DFT results

## Mg<sub>3</sub>Zn<sub>2</sub>CdTe<sub>6</sub> (P31m)
PBEsol+U results
cell volume per atom: 31.6 Å3/atom

## cubic perovskite caesium cadmium fluoride (Pm-3m), -2% biaxial strain in the (001) plane
SevenNet-0 (machine-learned potential) results
remark: without LO-TO splitting
highest optical phonon frequency at Γ: 373 1/cm